{"compound": "SrAs₂", "space_group": "#11", "method": "PBEsol", "calculated band gap [eV]": 0.00}
{"compound": "Li₂Pb₂S₃", "space_group": "#12", "method": "rVV10", "calculated band gap [eV]": 0.70}
{"compound": "BaTiN₂", "space_group": "#129", "method": "HSE06", "calculated band gap [eV]": 1.69}
{"compound": "gamma-molybdenum monocarbide", "system": "biaxially strained by +1% in the (0001) plane", "expt.": "unstrained MoC (phase not stated): band gap = 0 eV (a metal, no gap)", "method": "HSE03", "calculated band gap [eV]": 0.00}
{"compound": "MnPt₅", "space_group": "#65", "system": "biaxially strained by +1% in the (010) plane", "method": "HISS", "calculated band gap [eV]": 0.00}
{"compound": "LaScIn₂O₆", "space_group": "#148", "system": "uniaxial strain ε = -0.8% along [112̄0]", "method": "PBEsol", "calculated band gap [eV]": 2.86}
{"compound": "ordered Mg₀.₅Zn₀.₅Se", "space_group": "#122", "method": "DD-PBE0", "calculated band gap [eV]": 3.10}
{"compound": "PbTiS₂Se₂", "space_group": "#156", "system": "constrained to the SnTiS₂Se₂ lattice", "method": "r²SCAN", "calculated band gap [eV]": 0.00}